First-principles data

r²SCAN gives the (01-12) facet of Ba4Cu3Te3 (P-3m1, no. 164) a work function φ of 3.0 eV.
r²SCAN gives Ba2ScIr2O2 (I4/mmm, no. 139) a mass per unit volume of 8.93 g/cm3, an energy relative to competing phases of 249 meV/atom, a cohesive energy per atom of 5.74 eV atom⁻¹ and a DOS at E_F of 0.53 per eV per atom.
r²SCAN predicts that Ir7Si17 (Fm-3m) has an enthalpy of formation of -0.4 eV atom⁻¹.
r2SCAN+rVV10 gives Cd3SbI3 (Cmc21, no. 36) a net magnetic moment μ of 0.0 μB/atom.
the study of adsorption in HSE06 (starting from r2SCAN's structures) predicts that the (0001) facet of Hf3Pt2C2 (R-3m, no. 166) has a DFT-HSE06 adsorption energy of atomic hydrogen of -0.37 eV.
r²SCAN gives a neutral Mg vacancy in Mg5Tl2In12Si5Sb2As2P20 (C2) (Mg-rich) a formation enthalpy of 3.6 eV.
r²SCAN predicts that a neutral N vacancy in Ti2W7N10 (P4/mmm) (N-rich) has a formation enthalpy of 1.3 eV.
r2SCANh predicts that PdPtHf15Ti7O48 (Cmm2, no. 35) has a mass per unit volume of 8.05 g/cm3.
r²SCAN predicts that NaZr2Ta4Bi2 (I4/mmm, no. 139) has a net magnetic moment μ of 0.0 μB/atom.
r²SCAN gives Ni2Pt (Cmcm, no. 63) a shear modulus μ of 92 GPa and a Young's modulus E of 244 GPa.
r²SCAN gives Li2Sc3Zr5N9 (Pm, no. 6) a bulk modulus B_0 of 203 GPa.
r2SCAN+rVV10 predicts that Sn2(BF4)F3 (Pnma, no. 62) has a mass per unit volume of 4.15 g/cm3, an energy relative to competing phases of -7 meV/atom and a cohesive energy per atom of 4.68 eV atom⁻¹.
r²SCAN gives Co8Ge3As5 (Pm, no. 6) an enthalpy of formation of -0.2 eV atom⁻¹.
HSE06 predicts that Zn7MnV16O48 (C2/m) has a calculated band gap of 2.3 eV.
PBEsol predicts that the (101) facet of Ba2Sb (I4/mmm, no. 139) has a work function φ of 2.1 eV.
r2SCAN+rVV10 gives Zr3Sb4 (I-43d, no. 220) a shear modulus μ of 46 GPa and a Young's modulus E of 120 GPa.
r²SCAN gives Cu3AuAl (P213, no. 198) an enthalpy of formation of -0.1 eV atom⁻¹.
r²SCAN gives a neutral Pd vacancy in PdPtIn2 (P-3m1) a vacancy-induced change in total magnetic moment of 0.00 Bohr magnetons.
r2SCANh predicts that Ta2Te2O11 (C2/c, no. 15) has a net magnetic moment μ of 0.0 μB/atom.
r²SCAN gives Cs2KYH6 (Fm-3m, no. 225) an enthalpy of formation of -0.4 eV atom⁻¹.
r2SCAN+rVV10 predicts that MgHg2S3 (Imm2, no. 44) has an enthalpy of formation of -0.7 eV atom⁻¹.
HSE06 gives Sr2AlO3F (P4/nmm, no. 129) a calculated band gap of 5.1 eV.
r²SCAN gives Ti8Mo8C16H (P-6m2, no. 187) (spin polarization neglected) an average volume per atom of 10 Å3/atom.
HSE06 gives YBiAl2O6 (P21/m, no. 11) a calculated lowest direct bandgap of 4.75 eV and a calculated band-gap energy (incl. SOC) of 3.83 eV.